First-principles data

Task: estimate the harmonic transition-state theory on RPBE//rev-vdW-DF2 result for the reaction Al(N(CH3)2)* + H* → Al* + HN(CH3)2* on Al-terminated Al3Ta(110).
Answer: log10 of the backward rate constant in s⁻¹ (300 °C, per site at unit coverages) 1.5

Task: estimate the r2SCAN ΔSCF on r2SCAN+rVV10 geometries result for a surface Rh atom (bonded to 9 Rh, and to F of the adsorbate; level with the adsorbate-free surface's top heavy atom; one of 7 alike) beside the adsorbed product of the step MoF6 → MoF5* + F* on bare Rh(111) (coverage 1.01 per nm²) (remark: its lab check passed, but had no case like this; the product may have lower forms).
Answer: core-level Rh 3d5/2 binding energy (from the Fermi level, calibrated to one measured line) 306.87 eV, core-level Rh 3d5/2 binding-energy shift (relative to the substrate's own line) -0.35 eV, initial-state part of the Rh 3d5/2 shift (relative to the substrate's own line) -0.36 eV and final-state (screening) part of the Rh 3d5/2 shift (relative to the substrate's own line) 0.01 eV

Q: What does transition-state theory on HSE06-D3(BJ)//r2SCAN+rVV10 give for the reaction O-[C5H13O2Si]* + Mo(NtBu)2(NMe2)2 → O-Mo(NtBu)2(NMe2)* + [C5H13O2Si]NMe2 (Mo(NtBu)2(NMe2)2 = bis(tert-butylimido)bis(dimethylamido)molybdenum) at a full inhibitor layer of trimethoxy(propyl)silane (bound by Si(nPr)(OMe)3 + H* → SiC5H13O2* + CH4O; 2.8 per nm²) on amorphous SiO2 with 4.1 OH per nm² (1.45 nm² cell, gas at 10 Pa) (remark: not checked against measurements; from a constrained structure, not a true saddle; one patch of a glass that a learned potential made; the slab has a lower form; with estimated vibrations)?
A: The Arrhenius activation energy of the reaction from the adsorbed state (250 °C) is 5.12 eV, the log10 of the rate constant of the reaction from the adsorbed state in s⁻¹ (250 °C) is -41.6 and the log10 of the reaction probability per collision (250 °C) is -54.6.

Q: What does r2SCAN give for V_O with added H near the a-HfO2/a-In3GaZn2O8 interface (2.0 Å into the amorphous HfO2 from interface 1) (remark: one site in one model; a lower structure may be missing; the passivant doesn't stay bonded at the defect; its depth differs with its charge; not checked against measurements)?
A: The binding energy (positive if bound) relative to interstitial H 5.6 Å into the amorphous HfO2 (Fermi level at the VBM of amorphous In3GaZn2O8) is 0.17 eV, the binding energy (positive if bound) relative to interstitial H 5.6 Å into the amorphous HfO2 (Fermi level at mid-gap of amorphous In3GaZn2O8) is 0.17 eV and the binding energy (positive if bound) relative to interstitial H 5.6 Å into the amorphous HfO2 (Fermi level at the CBM of amorphous In3GaZn2O8) is 0.17 eV.

Q: What does rev-vdW-DF2 give for CH3CCHC(CH3)O adsorbed on Al/Ir-terminated IrAl(110)?
A: The shortest bond from adsorbate C to surface Ir is 1.94 Å, the shortest bond from adsorbate O to surface Al is 1.82 Å, the longest C-C bond length within the adsorbate is 1.51 Å and the C-O bond length within the adsorbate is 1.35 Å.

Q: What does r2SCAN+rVV10 give for wurtzite Al0.83Sc0.17N with compensating vacancies on 4.17% of the cation sites and compensating vacancies on 4.17% of the N sites (stress-free, one quasi-random Al38Sc8N46 cell)?
A: The static permittivity perpendicular to c (at fixed strain) is 8.81 and the static permittivity along c (at fixed strain) is 12.79.

Task: estimate the harmonic transition-state theory on rev-vdW-DF2 result for the dissociation of SiCl3N(C(CH3)(NCH(CH3)2))(CH(CH3)2)* into SiCl2N(C(CH3)(NCH(CH3)2))(CH(CH3)2)* and Cl* on Ni/Si-terminated NiSi(111) (remark: this method missed its lab check on barriers; a lower, chelated state may have been missed).
Answer: log10 of the forward rate constant in s⁻¹ (200 °C) 6.4, log10 of the forward rate constant in s⁻¹ (300 °C) 7.4 and log10 of the forward rate constant in s⁻¹ (400 °C) 8.2

Q: What does ωB97M-V/SMD//B3LYP-D4 give for the aqueous cleavage of the Si-N bond of Si(OH)3-NHSiH3 (a cluster model of silicon nitride) by OH⁻ (3 further explicit waters, etchant at 1 mol/L, an alternative to the lowest path found, associative path) (remark: this method missed its lab check; ωB97M-V's Si-N barriers are far below those from measured etch rates)?
A: The Gibbs energy barrier at 25 °C (largest rise from the reactants or any minimum reached first) is 61.1 kJ/mol.

Q: What does RPBE give for a Si-on-Ti substitution (SiTi) in rock salt titanium nitride (Fm-3m) (remark: not checked against measurements)?
A: The relaxation volume is -2.4 Å³, the slope of the formation energy with tensile biaxial strain in the (001) plane is 61 meV/% and the slope of the formation energy with tensile strain under uniaxial stress along [100] is 25 meV/%.

Task: estimate the HSE06 on r2SCAN geometries result for a Ga atom (bonded to 4 O at 1.81 to 1.91 Å) (the lower in coupling of 2 such) in amorphous InGaZnO4 (cooled at 270 K/ps) (defect-free, quenched sample 6) (remark: such values missed their lab check; a learned potential made the glass).
Answer: quadrupole coupling C_Q of ⁷¹Ga 13.1 MHz

Task: estimate the r2SCAN on r2SCAN+rVV10 geometries result for the reaction Si-O + HF → Si-F + H-O of one molecule with one Si-O bond in glassy Si2N2O (at one 1.68 Å bond picked for a low product, with the attacked Si bonded to 3 O and 1 N, and the leaving O to 2 Si at an angle of 89° to the bond) (remark: the same calculation in r2SCAN+rVV10 missed its lab check on reaction energies; a learned potential made the glass; other bonds change too; the molecule splits at another bond first).
Answer: reaction energy (from the free gas and the empty glass, negative if favourable) -1.19 eV

Task: estimate the r2SCAN ΔSCF result for P on Si's site next to interstitial F in zinc-blende SiGe (F-43m) (an ordered alloy, charge 0, atom: F with 1 Si at 1.84 Å, part of the defect) (remark: such values missed their lab check, which had only other elements; one k-point can split like atoms by about 0.3 eV).
Answer: core-level F 1s binding-energy shift (relative to interstitial F at charge -1) 0.33 eV, initial-state part of the F 1s shift (relative to interstitial F at charge -1) 0.31 eV and final-state (screening) part of the F 1s shift (relative to interstitial F at charge -1) 0.02 eV